Simulation summary

Crystal & Symmetry & System & Functional & Calculated energy band gap [eV] & experiment \\
\hline
SnSe & P21/m & - & M06-SX & 0.80 & SnSe (B29, Pnma): band gap = 0.88 eV \\
PtPdNi2 & R-3m & - & HSE06 & 0.00 & - \\
(010) monoclinic VNiGe surface & #11 & 4.0 Å thick & r2SCAN & 0.00 & - \\
AgGaP2Se6 & P-31c & sheet, 1 layer & HSE12 & 2.23 & bulk AgGaP2Se6 (β, trigonal): band gap = 1.91 eV \\